Simulation summary

- intrinsic fault in the stacking of the (111) planes of a random zincblende Al₀.₅In₀.₅As alloy, without segregation: HSE06 on r2SCAN geometries (remark: the same calculation in r2SCAN missed its lab check) fault energy 22.2 mJ/m²
- InN (P63mc), I2 stacking fault on (0001), under 3% tensile strain along the plane's normal, counting the work against that constant stress: LDA on r2SCAN geometries (remark: not checked against measurements) fault energy 49.7 mJ/m²
- niobium (Im3̄m), coherent (112) twin boundary, after sliding sideways from the ideal structure, under 3% tensile strain along the plane's normal, counting the work against that constant stress: RPBE on r2SCAN geometries (remark: not checked against measurements) fault energy 220 mJ/m²
- (111) ISF in fcc Cu₀.₇₅Pt₀.₂₅ solid solution with random site occupancy, without segregation: RPBE on r2SCAN geometries (remark: the same calculation in r2SCAN missed its lab check) fault energy 57.1 mJ/m²
- BeO (P63mc), I2 stacking fault on (0001), under 3% tensile strain along the plane's normal, counting the work against that constant stress: LDA on r2SCAN geometries (remark: not checked against measurements) fault energy 55.6 mJ/m²
- ZnSe (F-43m), twin lamella three spacings thick on (111), both faces together: HSE06 on r2SCAN geometries (remark: not checked against measurements) fault energy 12.7 mJ/m²
- BAs (F-43m), coherent twin boundary on (111), a rotation twin, with 10×10²⁰ free electrons per cm³: r²SCAN (remark: not checked against measurements) fault energy 33.0 mJ/m²
- silicon carbide (P6₃mc), (0001) 1SSF(4,2), 6H polytype, Zhdanov numbers counted towards the Si face, with 10×10²⁰ free electrons per cm³: LDA on r2SCAN geometries (remark: not checked against measurements) fault energy -22.9 mJ/m²
- aluminum nitride (P6₃mc), I2-type BSF on (0001), under 3% tensile strain along the plane's normal, counting the work against that constant stress: r²SCAN (remark: not checked against measurements) fault energy 147 mJ/m²
- cadmium sulfide (F4̄3m), intrinsic SF on (111): r²SCAN fault energy -11.5 mJ/m², fault energy before relaxation -11.4 mJ/m²
- Ru (P63/mmc), inclusion of four cubically stacked layers on (0001), both faces together: PBEsol on r2SCAN geometries (remark: not checked against measurements) fault energy 1318 mJ/m²
- the I2 stacking fault on (0001) in a random hcp Ru0.833W0.167 alloy, without segregation: PBEsol on r2SCAN geometries (remark: the same calculation in r2SCAN missed its lab check) fault energy 508 mJ/m²
- intrinsic fault in the stacking of the (111) planes of a random zincblende GaAs₀.₇₅Sb₀.₂₅ alloy, without segregation: HSE06 on r2SCAN geometries (remark: the same calculation in r2SCAN missed its lab check) fault energy 42.2 mJ/m²
- (111) ISF in fcc Ir₀.₈₃₃Ru₀.₁₆₇ solid solution with random site occupancy, without segregation: r²SCAN (remark: this method missed its lab check) fault energy 337 mJ/m²
- aluminum antimonide (F4̄3m), antiphase domain boundary on (110), after sliding sideways from the ideal structure: LDA on r2SCAN geometries (remark: not checked against measurements) fault energy 413 mJ/m²
- I2 intrinsic stacking fault on (0001) in a random hcp Ru₀.₉₁₇Mo₀.₀₈₃ alloy, without segregation: PBEsol on r2SCAN geometries (remark: the same calculation in r2SCAN missed its lab check) fault energy 621 mJ/m²
- the intrinsic stacking fault on (111) in a random fcc Au0.917Ni0.083 alloy, without segregation: RPBE on r2SCAN geometries (remark: the same calculation in r2SCAN missed its lab check) fault energy 38.9 mJ/m²
- W (Im-3m), coherent twin boundary on (112), under 3% compressive strain along the plane's normal, counting the work against that constant stress: RPBE on r2SCAN geometries (remark: not checked against measurements) fault energy 859 mJ/m²
- GaAs (F-43m), coherent twin boundary on (111), a rotation twin, under 3% compressive strain along the plane's normal, counting the work against that constant stress: PBEsol on r2SCAN geometries (remark: not checked against measurements) fault energy 31.0 mJ/m²
- GaN (P63mc), I2 stacking fault on (0001), with 2×10²⁰ free holes per cm³: HSE06 on r2SCAN geometries (remark: not checked against measurements) fault energy 70.1 mJ/m²
- hafnium (P6₃/mmc), coherent (101̄1) twin boundary: r²SCAN (remark: not checked against measurements) fault energy 176 mJ/m²
- gallium phosphide (F4̄3m), antiphase domain boundary on (110), after sliding sideways from the ideal structure, with 2×10²⁰ free electrons per cm³: PBEsol on r2SCAN geometries (remark: not checked against measurements) fault energy 493 mJ/m²
- Cu₃Au (Pm3̄m), coherent (111) twin boundary, under 2% tensile biaxial strain in the plane: RPBE on r2SCAN geometries (remark: not checked against measurements) fault energy 32.8 mJ/m²
- vanadium disilicide (P6₂22), stacking fault on the (0001) plane, with a shift of 1/6[2-1-10]: LDA on r2SCAN geometries (remark: the same calculation in r2SCAN missed its lab check) fault energy 342 mJ/m²